Calculated properties

## amorphous InGaZnO4, O atom (bonded to 1 In and 2 Ga; to 2 Ga and 1 Zn without the defect; 3.87 Å from the defect) at interstitial H (charge -1; as a hydroxyl; nearest metals Zn at 2.2 Å, Ga at 2.4 Å, Ga at 2.6 Å, In at 2.7 Å and Ga at 3.1 Å)
r²SCAN results
remark: such values missed their lab check; a learned potential made the glass; the structure isn't a minimum in HSE06; metals trap two of the electrons, and in HSE06 such forms are almost never as stable as charge +1; includes a lasting rearrangement of the glass
oxygen-17 quadrupolar coupling C_Q: 3.94 MHz
asymmetry parameter η of the electric field gradient tensor: 0.60